Calculated properties

| Formula | Space group | System | Method | Remark | Result |
|---|---|---|---|---|---|
| titanium nitride | Fm-3m | vacancy-assisted W migration, substitutional on the Ti site, paired with V_Ti | optB86b-vdW on r²SCAN geometries | not checked against measurements; activation energies built on it missed their lab check | activation energy for migration in three dimensions 4.46 eV; highest saddle-point energy for solute jumps, relative to the most stable solute–vacancy pair 4.46 eV |
| Sc adatom on Al-terminated L12 Al3Sc(210) | - | bulk-truncated surface, most stable termination | r2SCAN meta-GGA | this method missed its lab check on pure metals' adatoms; uses lower magnetic states in which it wasn't relaxed; this ideal face wouldn't be stable in equilibrium | migration barrier along [001] 0.80 eV |
| diffusion of the pair of substitutional Ge and a vacancy on Si sites along the Σ19 (331)[1-10] symmetric tilt grain boundary in diamond-cubic Si | - | charge state of the defect: 0 | HSE06 hybrid DFT | not checked against measurements; not relaxed in its magnetic state | migration barrier along [1-10] 1.61 eV; migration barrier along [11-6] 2.14 eV; lowest-direction migration energy relative to bulk 1.00 eV; migration barrier in the easiest direction minus the bulk's, plus the segregation energy -0.13 eV |
| wurtzite gallium nitride | P63mc | interstitial Zn (Zn(i)) diffusion, path: the lowest for long-range travel within one plane, charge +2 | r2SCAN meta-GGA | not checked against measurements | migration energy 1.07 eV |
| rhodium silicide | P213 | vacancy on the Rh sublattice (V(Rh)) | r2SCAN meta-GGA | this method missed its lab check on diffusion in compounds | migration energy 2.81 eV; activation energy for diffusion (formation + migration), stoichiometric crystal at 300 °C 3.95 eV |
| MnP-type nickel monosilicide | - | interstitial C (C(i)) diffusion, path: the lowest for long-range travel along one line | GGA-PBEsol | not checked against measurements | migration energy 0.92 eV |
| Al6Re | Cmcm | vacancy on the Al sublattice (V(Al)) | RPBE | the same calculation in r2SCAN missed its lab check on diffusion in compounds | a-axis diffusion barrier 0.75 eV; diffusion activation energy Q along the a axis, defect formation plus migration, stoichiometric composition at 300 °C 1.83 eV; migration barrier along b 0.54 eV; Qb (formation plus migration), stoichiometric composition at 300 °C 1.63 eV; Em along c 0.42 eV; defect formation energy plus migration barrier along the c axis, stoichiometric crystal at 300 °C 1.50 eV |
| diffusion of the Si vacancy in bulk CoSi2 | - | - | RPBE+D4 | the same calculation in r2SCAN missed its lab check | Em 1.86 eV |
| zirconium diboride | P6/mmm | vacancy-assisted Mo migration, substitutional on the Zr site, paired with V_Zr | PBEsol on r²SCAN geometries | not checked against measurements; activation energies built on it missed their lab check | migration energy in the (001) plane 6.70 eV; upper bound on the migration barrier for three-dimensional diffusion 8.60 eV; highest saddle-point energy for solute jumps, relative to the most stable solute–vacancy pair 6.70 eV |
| theta-alumina | C2/m | vacancy-assisted diffusion of substitutional F on O sites, path: the lowest for long-range travel along one line, charge +1 | GGA-PBEsol | not checked against measurements | migration energy 3.32 eV; ΔVm (> 0 if the migration barrier rises under compression) 3.4 Å3; slope of migration energy vs. tensile biaxial strain in the (001) plane -64 meV/%; slope of the hopping barrier versus tensile strain for uniaxial loading along [100] 41 meV/% |
| bixbyite indium oxide | Ia-3 | interstitial Cl (Cl(i)) diffusion, path: the lowest for long-range travel, charge +1 | r2SCAN meta-GGA | not checked against measurements | migration energy 1.41 eV |
| Zr3Al | Pm-3m | Zr vacancy | r2SCAN meta-GGA | this method missed its lab check on diffusion in compounds | migration energy 1.06 eV; activation energy for diffusion (formation + migration), stoichiometric crystal at 300 °C 3.21 eV |